Calculations on IrAg (P6̄m2) with r²SCAN yield a formation energy of 0.38 eV/atom. With r²SCAN, we obtain for rocksalt LiCl a lattice constant a of 5.091 angstrom, a calculated density of 2.134 g cm⁻³, a ⟨d_NN⟩ of 2.546 angstrom and a mean interatomic distance between chlorine and its 6 nearest neighbouring atoms of 2.546 angstrom. In the lab, it shows a = 5.13 Å (rock-salt (B1), 298 K) and a density of 2.068 g/cm³ (single crystal, 295 K). Calculations on GaBP₂ (P4̄m2) with PET-OMAD-S (machine-learned potential) yield a Voigt–Reuss–Hill shear modulus of 70.62 GPa, an E_Hill of 175.8 GPa, a frequency of the highest optical mode at Γ in the computed cell of 662.1 1/cm, a Poisson's ratio (Voigt–Reuss–Hill average) of 0.244, a polycrystalline P-wave velocity of 7.377 km s⁻¹ and a shear sound speed (polycrystalline) of 4.290 km s⁻¹. With r²SCAN, we obtain for Nb₂TaCN₂ (P3m1) a N(E) within ~0.2 eV of E_F of 0.387 states/eV per atom, an orientationally averaged unscreened plasma frequency of 3.825 eV, an ab-plane unscreened plasma frequency of 4.525 eV, a bare c-axis plasma frequency ω_p,c of 1.717 eV, a ρ_0λ averaged over transport directions of 14.96 10⁻¹⁶ Ω m² and a basal-plane resistivity scaling figure of merit (ρ_0λ) of 10.90 10⁻¹⁶ Ω m². Calculations on Mg₃Sb₂ (P3̄m1) (biaxially strained by -1.5% in the (0001) plane) with GGA-PBEsol yield a strain energy of 3.880 meV atom⁻¹ and an average in-plane stress (tensile positive) of -1.634 GPa. With LDA, we obtain for ordered Cd₀.₅Zn₀.₅O (I4₁/amd) (constrained to the MgZnO₂ lattice) a theoretical bandgap energy of 0.19 eV. With GGA-PBE, we obtain for ordered Sc₀.₅In₀.₅N (R3m) a bulk modulus B of 133 GPa. Calculations on MgGeN₂ (R3̄m) with GGA-PBE yield an electron band mass of 0.39 mₑ.